Task: estimate the PBEsol result for Ca6SnO8 (Fm-3m) (at 3 GPa).
Answer: calculated minimum vertical band gap 3.343 eV

Task: estimate the optB88-vdW result for α-GeS (+1.5% shear, axes [010] and [100]) (remark: without LO-TO splitting).
Answer: highest optical phonon frequency at Γ 312 cm-1

Q: What does PBEsol give for LiP3Si2 (Imm2) (remark: doubtful: differences from other cells or methods may come from unequal k-meshes, smearings or other settings; without LO-TO splitting)?
A: The highest optical phonon frequency at Γ is 519 cm-1.

Q: What does HSE06 give for Ag2Br4Pb (C2/m) (+0.75% isotropic strain within the (010) plane) (remark: doubtful: the k-points may have missed a band edge, or a crossing of bands)?
A: The calculated energy band gap is 3.49 eV.